DFT results

Task: estimate the r2SCAN+U result for MnTiO3 (R3c).
Answer: magnetization M 0.0 μB/atom

Q: What does r²SCAN give for NiCu3Zn2 (Pmmm)?
A: The magnetization M is 0.0 μB/atom.

Task: estimate the r²SCAN result for orthorhombic CoRuSiP (Pmn2$_1$, no. 31).
Answer: magnetization M 0.0 μB/atom

Task: estimate the r²SCAN result for tetragonal TlCuZn$_2$O$_4$ (I$\bar{4}$2m, no. 121).
Answer: magnetization M 0.0 μB/atom

Q: What does HSE06+D3 give for rhombohedral InSiTe$_3$ (R$\bar{3}$, no. 148)?
A: The magnetization M is 0.0 μB/atom.

Q: What does r²SCAN give for tetragonal Cs$_4$Sn$_2$Br$_3$Cl$_9$ (P4mm, no. 99)?
A: The magnetization M is 0.0 μB/atom.

Task: estimate the r²SCAN result for hexagonal PdPo (P6$_3$/mmc, no. 194).
Answer: magnetization M 0.0 μB/atom

Task: estimate the r²SCAN result for trigonal ZrTi$_4$Mo (P$\bar{3}$m1, no. 164).
Answer: magnetization M 0.0 μB/atom

Task: estimate the r²SCAN result for tetragonal ordered Ga$_{0.5}$Al$_{0.5}$Bi (P$\bar{4}$m2, no. 115).
Answer: magnetization M 0.0 μB/atom

Task: estimate the r²SCAN result for tetragonal W$_5$Al$_3$ (P$\bar{4}$m2, no. 115).
Answer: magnetization M 0.0 μB/atom

Task: estimate the r2SCAN+rVV10 result for CsSn2Br5 (I4/mcm).
Answer: magnetization M 0.0 μB/atom

Task: estimate the r2SCAN+rVV10 result for rhombohedral MoTe$_2$ (molybdenum ditelluride) (R$\bar{3}$m, no. 166).
Answer: magnetization M 0.0 μB/atom

Task: estimate the r2SCAN+U result for monoclinic Ba$_4$SrFeOs$_2$O$_{12}$ (C2/m, no. 12).
Answer: magnetization M 0.0 μB/atom

Task: estimate the r²SCAN result for B2 TiRu (Pm-3m).
Answer: magnetization M 0.0 μB/atom

Q: What does r2SCAN+rVV10 give for orthorhombic ordered Rb$_{0.5}$K$_{0.5}$Te (Pbam, no. 55)?
A: The magnetization M is 0.0 μB/atom.

Q: What does HSEsol give for tetragonal Ga$_4$SiTe$_4$ (I$\bar{4}$, no. 82)?
A: The magnetization M is 0.0 μB/atom.

Q: What does HSE06 give for rhombohedral BeZrO$_3$ (R$\bar{3}$c, no. 167)?
A: The magnetization M is 0.0 μB/atom.

Task: estimate the HSE06 result for monoclinic OsIrGeP$_3$ (Pm, no. 6).
Answer: magnetization M 0.0 μB/atom

Q: What does r2SCAN+D4 give for rhombohedral HfTe$_2$ (hafnium ditelluride) (R$\bar{3}$m, no. 166)?
A: The magnetization M is 0.0 μB/atom.

Task: estimate the rev-vdW-DF2 result for hexagonal Ca$_4$BiO$_3$ (P6$_3$/mmc, no. 194).
Answer: magnetization M 0.0 μB/atom

Q: What does r²SCAN give for tetragonal AgAlGeSe$_4$ (I$\bar{4}$, no. 82)?
A: The magnetization M is 0.0 μB/atom.

Task: estimate the r²SCAN result for orthorhombic Fe$_5$Co$_6$Al (Immm, no. 71).
Answer: magnetization M 2.1 μB/atom

Task: estimate the r2SCAN+U result for tetragonal Cu$_2$BeO$_2$ (I4/mmm, no. 139).
Answer: magnetization M 0.0 μB/atom

Task: estimate the r²SCAN result for cubic Sr$_3$TlGa$_4$Al$_3$Ge$_{16}$ (P$\bar{4}$3n, no. 218).
Answer: magnetization M 0.0 μB/atom

Q: What does r2SCAN+U give for monoclinic SnMoO$_4$ (C2/c, no. 15)?
A: The magnetization M is 0.0 μB/atom.

Task: estimate the r2SCAN+rVV10 result for Cs2(NO3)(N3) (P-421m).
Answer: magnetization M 0.0 μB/atom

Q: What does r²SCAN give for trigonal NdTiNbO$_6$ (P3, no. 143) (remark: 4f moments left out)?
A: The magnetization M is 0.0 μB/atom.

Q: What does r²SCAN give for Be2Mn2Al3Rh5Se16 (P2/m)?
A: The magnetization M is 0.0 μB/atom.

Q: What does r2SCAN+rVV10 give for orthorhombic RbKPdP$_2$ (Cmc2$_1$, no. 36)?
A: The magnetization M is 0.0 μB/atom.

Q: What does r²SCAN give for tetragonal LiCdIn$_2$ (P4/mmm, no. 123)?
A: The magnetization M is 0.0 μB/atom.

Task: estimate the r2SCAN+rVV10 result for monoclinic Zn$_2$InOF$_5$ (P2$_1$, no. 4).
Answer: magnetization M 0.0 μB/atom

Q: What does r2SCAN+U give for rhombohedral FeRh$_3$O$_6$ (R3, no. 146)?
A: The magnetization M is 0.0 μB/atom.